First-principles data

When crystalline Zr3AlC4 on amorphous HfSiO4 is calculated with r2SCAN meta-GGA (remark: a learned potential made the glass), the work function of the parted electrode is 4.165 eV and the unrelaxed work of separation is 2.225 J/m².
When the interface between SnTa and ZrO2 is calculated with r2SCAN meta-GGA (remark: a learned potential made the glass), the work function of the parted electrode is 4.363 eV and the unrelaxed work of separation is 0.571 J/m².
We ran r2SCAN meta-GGA on the interface between crystalline AlOs and HfO2, with 7 O/nm² at the interface (remark: a learned potential made the glass) and found that its work function of the parted electrode is 4.976 eV and its unrelaxed work of separation is 3.093 J/m².
We ran r2SCAN meta-GGA on Nb on amorphous ZrO2 (remark: a learned potential made the glass) and found that its work function of the parted electrode is 3.860 eV and its unrelaxed work of separation is 3.207 J/m².
We ran r2SCAN meta-GGA on the interface between Zr3Ni and HfO2 (remark: a learned potential made the glass) and found that its work function of the parted electrode is 3.367 eV and its unrelaxed work of separation is 3.439 J/m².
We ran r2SCAN meta-GGA on the interface between AlGa and ZrO2 (remark: a learned potential made the glass) and found that its work function of the parted electrode is 4.143 eV and its unrelaxed work of separation is 1.737 J/m².
When the interface between crystalline MoAlN2 and ZrO2 is calculated with r2SCAN meta-GGA (remark: a learned potential made the glass), the work function of the parted electrode is 2.958 eV and the unrelaxed work of separation is 2.861 J/m².
We ran r2SCAN meta-GGA on the interface between Pd and HfSiO4 (remark: a learned potential made the glass) and found that its work function of the parted electrode is 4.914 eV and its unrelaxed work of separation is 0.776 J/m².
When the interface between largely disordered Au3Pb and ZrO2, with 7 O/nm² at the interface is calculated with r2SCAN meta-GGA (remark: a learned potential made the glass), the work function of the parted electrode is 5.015 eV.
We ran r2SCAN meta-GGA on CoW on amorphous ZrO2 (remark: a learned potential made the glass) and found that its work function of the parted electrode is 4.431 eV and its unrelaxed work of separation is 3.034 J/m².
We ran r2SCAN meta-GGA on the interface between Nb3Pd and Al2O3 (remark: a learned potential made the glass) and found that its work function of the parted electrode is 3.991 eV and its unrelaxed work of separation is 2.235 J/m².
We ran r2SCAN meta-GGA on the interface between CrNi and HfO2 (remark: a learned potential made the glass) and found that its work function of the parted electrode is 4.323 eV and its unrelaxed work of separation is 2.416 J/m².
When the interface between FeW and ZrO2 is calculated with r2SCAN meta-GGA (remark: a learned potential made the glass), the work function of the parted electrode is 4.374 eV and the unrelaxed work of separation is 3.075 J/m².
We ran r2SCAN meta-GGA on the interface between Ta3V and ZrO2 (remark: a learned potential made the glass) and found that its work function of the parted electrode is 4.078 eV and its unrelaxed work of separation is 3.597 J/m².
We ran r2SCAN meta-GGA on the interface between PtTa and Al2O3 (remark: a learned potential made the glass) and found that its work function of the parted electrode is 4.354 eV and its unrelaxed work of separation is 2.452 J/m².
When the interface between crystalline ReW and HfO2, with 4.5 O/nm² at the interface is calculated with r2SCAN meta-GGA (remark: a learned potential made the glass), the work function of the parted electrode is 5.733 eV and the unrelaxed work of separation is 3.872 J/m².